First-principles data

Within DFT (LDA), C$_{\mathrm{i}}^{0}$ in Ru$_4$Al$_3$B$_2$ in P4/mmm, tetragonal (pure-element reservoirs, 36-atom supercell) (remark: doubtful: it includes the strain energy of another functional's geometry) is found to have a defect formation energy of 2.62 eV.
Se$_{\mathrm{Te}}^{0}$ (site 3 of 7) in ordered Sn$_{0.5}$Ge$_{0.5}$Se$_{0.125}$Te$_{0.875}$ in P1, triclinic (pure-element reservoirs, 32-atom supercell) was studied in PET-MAD-S 1.6 (machine-learned potential), where its defect formation energy equals -0.16 eV.
Within DFT (r2SCAN), Ag$_{\mathrm{Rb}}^{0}$ in RbAg$_3$Se$_2$ in C2/m, monoclinic (supercell of 36 atoms) is found to have a mean outward shift of the defect site's first shell of neighbours of 0.006 Å and a largest shift of a host atom of 0.480 Å.
Within BEEF-vdW, Sb$_{\mathrm{Pt}}$ in TiPtTe$_4$ in P$\bar{3}$m1, trigonal (sublattice concentration 1/4) is found to have a substitution energy of 1.47 eV.
Within DFT (r2SCAN), Y$_2$Sc$_2$AlN$_5$ in C2/m, monoclinic is found to have a hole mass (harmonic mean over directions) of 0.419 m_e.
Within DFT-PBEsol, a (110) slab of Sc$_4$PdAg$_3$ in P4/mmm, tetragonal (slab thickness = 4.7 Å) is found to have a density of states within about 0.2 eV of the Fermi level of 1.132 states/eV per atom.
A (110) slab of AuCuF$_6$ in P2$_1$/c, monoclinic (slab thickness = 8.6 Å) was studied in DFT-PBEsol, where its surface energy equals 0.50 J/m².
Within AM05, B$_{\mathrm{Si}}$ in Mg$_2$SiO$_4$ in P$\bar{3}$m1, trigonal (sublattice concentration 1/6) is found to have a net spin moment of the cell of 1 μB and a largest spin moment on one atom of 0.243 μB.
Within hybrid DFT (HSE06), Al substituting for Sn in Mg9GaSn2 in P4/mmm (1 in 8) (remark: doubtful: it includes the strain energy of another functional's geometry) is found to have a substitution energy of 0.67 eV.
V$_{\mathrm{Ga}}^{0}$ (site 1 of 3) in Sr$_2$ZnGa$_4$Al$_3$ in P$\bar{4}$m2, tetragonal (supercell of 30 atoms) was studied in HISS, where its density of states within about 0.4 eV of the Fermi level equals 0.230 states/eV per atom.
Fe$_4$Co in P$\bar{3}$m1, trigonal was studied in DFT-PBEsol, where its energy of formation equals 0.01 eV per atom.
A (11$\bar{2}$0)-oriented film of CoCuSn$_4$ (roughly 9 Å in thickness, a {110} face of the cubic parent, outermost tin substituted with silver) was studied in DFT-PBEsol, where its density of states within about 0.2 eV of the Fermi level equals 0.673 states/eV per atom and its largest spin moment on one atom equals 1.303 μB.
In substituting for Ag in MgY3Ag4 in P4/mmm (1 in 16) was studied in DFT (r2SCAN), where its density of states within about 0.4 eV of the Fermi level equals 0.656 states/eV per atom.
Within DFT (r2SCAN), a (11$\bar{2}$0) slab of CoAg in P3m1, trigonal (slab thickness = 8.1 Å) is found to have a surface energy of 1.16 J/m².
A (110)-oriented film of ThSe (about 10 Å thick, with yttrium in place of the outermost thorium) was studied in hybrid DFT (HSE06), where its computed band gap equals 0.00 eV.
Within r2SCAN+rVV10, W$_{\mathrm{Zn}}$ in ZnTe (sublattice concentration 1/16) is found to have a computed gap between filled and empty levels of 0.750 eV.
NaLiMnI$_4$ in I$\bar{4}$, tetragonal was studied in PET-OMat-S (machine-learned potential), where its energy of formation equals -1.03 eV per atom.
Within TASK, Ba$_2$CaS$_3$ in Immm, orthorhombic is found to have a computed band gap of 3.67 eV.
Within hybrid DFT (HSE06), Ti$_6$AlSn in P$\bar{3}$m1, trigonal is found to have an energy of formation of -0.31 eV per atom.
Sb$_2$Te$_3$Se$_2$ in Cm, monoclinic was studied in r2SCAN+D3(BJ), where its volume equals 35.6 Å³ per atom.
V$_{\mathrm{O}}^{0}$ (3-fold site) in NaH$_3$O$_2$ in Pbca, orthorhombic (supercell of 48 atoms) was studied in DFT (LDA), where its computed widest gap near the Fermi level equals 3.796 eV and its computed gap between filled and empty levels equals 3.796 eV.
A (11$\bar{2}$0) slab of SrNiCu$_2$ in R3m, rhombohedral (slab thickness = 4.1 Å) was studied in MS1, where its work function equals 3.62 eV.
A (110) slab of Pb$_7$S$_5$Se$_2$ in P$\bar{1}$, triclinic (slab thickness = 8.2 Å) was studied in SG4, where its electron affinity equals 3.46 eV.
Se$_{\mathrm{Te}}^{0}$ in ordered ScTe$_{0.5}$Se$_{0.5}$ in P$\bar{6}$m2, hexagonal (pure-element reservoirs, 48-atom supercell) was studied in DFT-PBEsol, where its defect formation energy equals -0.83 eV.